crystal, space group, method, result, expt.
half-Heusler FeTiTe, -, r²SCAN+rVV10, volumetric mass density 7.77 g/cc; formation energy ΔE_cp relative to the most competing phases 129 meV per atom; cohesive energy (E_coh) 4.55 eV per atom, -
HfTiO4, Cmmm, r²SCAN+U, volumetric mass density 6.99 g/cc; formation energy ΔE_cp relative to the most competing phases 55 meV per atom, HfTiO4 (Pbcn): density = 7.21 g/cm³